Compound & Space group & System & Theory & Remark & Result \\
\hline
Rb2OsF2Br4 & #12 & Os-site vanadium, 1 of 4 replaced & r2SCAN+D3(BJ)-ATM & doubtful: it includes the strain energy of another functional's geometry & substitution energy -4.47 eV \\
Ca2MgNi2O6 & #38 & - & r²SCAN & - & calculated bandgap energy 0.00 eV \\
AgCuIn4 & Cccm & neutral Cu interstitial, 36-atom cell & HSE06 & - & density of electronic states g(E) within roughly 0.4 eV on either side of the Fermi level 0.299 states/eV per atom \\
Te4O9 & #148 & Te-site Sb (6-fold site), 1 of 8 replaced & r2SCAN+D3(BJ) & - & largest atomic spin magnetic moment 0.063 μ_B \\